Simulation summary

β-Si3N4(0001) with 6.0 OH/nm² and 6.0 NH/nm², band of the bend of NH bonded to two Si (mixed with the antisymmetric Si-N stretch of NH bonded to two Si; 2 modes per cell) at the reacting site after the step O-H* + HfCl4 → O-HfCl3* + HCl, computational cell 1.5 nm² in area | r2SCAN+rVV10 (remark: not checked against measurements; the product may have lower forms) | per-cell infrared absorption intensity for light polarized normal to the surface: 24 km/mol
reaction Rh(C2H4)2(acac)* → Rh(C2H4)(acac)* + C2H4* on Rh(111) precovered with 10.2 H per nm², 1.57 nm² cell, acac: acetylacetonate | RPBE//rev-vdW-DF2 (remark: DFT didn't follow the whole path; the reactant is unbound in this method, so this means little) | forward barrier E_a,fwd, referenced to the adsorbed reactant: 0.34 eV
the reaction HI* → H* + I* on Mo(110) precovered with 2.3 (Cp) per nm², 1.75 nm² cell | harmonic transition-state theory on RPBE//rev-vdW-DF2 (remark: any barrier to entering the layer is left out; the saddle is mainly another motion than the bond's breaking) | common logarithm of the reaction probability per surface collision from the gas phase at 300 °C, layer blocking not included: -2.8
alpha-germanium, nearest-neighbor S(Ge)–Sn(Ge) pair, expt. lattice, Q = +2 | r2SCAN | avg. Bader charge (5 Ge sites, 5.1 Å from defect center): 0.01 e
CoAl in Pm-3m, in shear on (110) along [001], other stresses relaxed | r2SCAN (remark: run without spin, though a magnetic state lies lower at the highest stress) | true shear stress at a shear strain of 21%: 24.5 GPa | true shear stress at a shear strain of 24.5%: 25.7 GPa | true shear stress at a shear strain of 28%: 26.2 GPa | true shear stress at a shear strain of 31.5%: 25.8 GPa | true shear stress at a shear strain of 35%: 24.9 GPa
bare monoclinic HfO2(-111), O atom (bonded to C) of intact adsorbed CO, coverage 0.76 per nm² | r2SCAN ΔSCF on r2SCAN+rVV10 geometries (remark: not checked against measurements; less sure, as electrons probably drifted into a level that the hole pulls down) | O 1s binding energy minus that of O bonded to C in gaseous CO: -1.90 eV | screening contribution to the O 1s binding energy shift with respect to O bound to C in gaseous CO: -2.80 eV
SiO2 on Si(001), regular Si-Si bond with added 2 F (charge 0; 1.1 Å into the amorphous SiO2 from the interface; nearest its centre are Si at 1.2 Å, F at 1.4 Å and O at 1.5 Å) in a stack | PBEsol on HSE06 geometries (remark: atoms' shifts narrowly missed their lab check; one small model of the interface; atoms move off their sites) | defect-induced initial-state O 1s core-level shift for one atom 3.3 Å from the defect center: -0.06 eV | change in Si 2p binding energy on introducing the defect (initial-state model, single atom, lower in value of 2 kinds of site 3.4 Å from the defect centre): 0.01 eV | defect-induced Si 2p XPS binding energy shift in the initial-state approximation for the one atom of the higher-valued of 2 types located 3.4 Å from the center of the defect: 0.08 eV | defect-induced initial-state O 1s core-level shift for one atom 3.6 Å from the defect center: 0.01 eV | defect-induced initial-state Si 2p core-level shift for one atom 3.6 Å from the defect center: 0.16 eV | defect-induced initial-state O 1s core-level shift for one atom 3.7 Å from the defect center: 0.06 eV
wurtzite CaO with 8 Zn on Ca sites in a 16-formula-unit supercell, single SQS, zero stress, space group P1 | r2SCAN+rVV10 (remark: not checked against measurements; the wurtzite cell's phonons weren't tested) | average Zn bond length: 1.998 Å | effective coordination number (ECN) of zinc: 3.9 | average Ca bond length: 2.233 Å | effective coordination number (ECN) of calcium: 4.2
amorphous oxide with a metal composition of In:Ga:Zn = 3:1:2, O atom (bonded to 1 In and 3 Zn; 3.10 Å from the defect) at an O vacancy with one H 2.8 Å away (charge -1; as H on metal; the missing O was bonded to 1 In, 1 Ga and 2 Zn; the metals nearest to the vacant site are Ga at 1.5 Å, In at 1.8 Å, Zn at 2.7 Å, Zn at 2.9 Å and Zn at 3.0 Å) | HSE06 on r2SCAN geometries (remark: such values missed their lab check; a learned potential made the glass; it may ionize in a larger cell; metals trap two of the electrons, and in HSE06 such forms are almost never as stable as charge +1) | ¹⁷O C_Q: 4.88 MHz
amorphous In-Ga-O with In:Ga = 1:1, O atom (neighbours Ga at 1.90 Å (which has 5 O), Ga at 2.00 Å (5 O), In at 2.08 Å (6 O), In at 2.20 Å (6 O)), pristine structure from quench run 6, 1 eV line broadening, absolute energy scale set by the measured peak of ZnO | r2SCAN with a full core hole (remark: not checked against measurements; a learned potential made the glass) | O K-edge σ_abs at peak 1 of 2: 1.41 Mb | cross section at the 2nd of 2 maxima in the O K-edge NEXAFS: 0.72 Mb
amorphous oxide with a metal composition of In:Ga:Zn = 1:1:2, Ga atom (bonded to 4 O; 3.82 Å from the defect) at an O vacancy holding one H (charge -1; as H on metal; the missing O was bonded to 2 In and 2 Zn; nearest metals Zn at 1.7 Å, Zn at 2.0 Å, In at 2.1 Å, In at 2.1 Å and In at 3.1 Å) | r2SCAN (remark: not checked against measurements; a learned potential made the glass; it may ionize in a larger cell; metals trap two of the electrons, and in HSE06 such forms are almost never as stable as charge +1; without the cell's charged background, about 0.2 eV higher per unit of positive charge; with the core hole its sign may differ) | initial-state Ga 1s core-level binding energy shift relative to the Ga average in the defect-free film: -0.31 eV | initial-state ΔBE(Ga 1s) vs. the same atom without the defect: -0.03 eV
zinc-blende boron nitride, point defect Mg(B), charge +1, spin 1, about C3v symmetry, nucleus: B with 4 N at 1.53 to 1.57 Å, 1.53 Å from the atom with the most spin, mean of 6 alike | r2SCAN on HSE06 geometries (remark: probably depends on the cell's size) | C_Q(¹¹B): -0.33 MHz | spin density integrated over the atom's Voronoi cell: -0.001 electrons
osmium in P6_3/mmc, #194, C bound to a monovacancy, carbon uptake from CH4 with H2 evolution, at a site bordered by 5 Os, counting the cost of creating the vacancy | PBEsol on rescaled r2SCAN geometries (remark: not checked against measurements) | solution energy without ZPE correction: 6.09 eV | solution energy including r2SCAN zero-point energy: 5.54 eV
the gas-phase abstraction VCl4 + CH3 → VCl3 + CH3Cl | ωB97X-D3(BJ) | entropy of reaction at 298 K and 1 bar: 19.0 J/(mol K) | ZPE contribution to the enthalpy of reaction: 16.3 kJ mol⁻¹
in-layer Cu interstitial defect in free-standing ML 2H-MoSe2 | HSE06 (remark: the same atoms are lower as another defect; not checked against measurements) | uncharged-defect formation energy (μ_Cu from bulk fcc Cu): 4.95 eV
an adatom of Mg on free-standing monolayer 2H-MoTe2 | rev-vdW-DF2 (remark: not checked against measurements) | neutral formation energy referenced to hcp Mg: 1.08 eV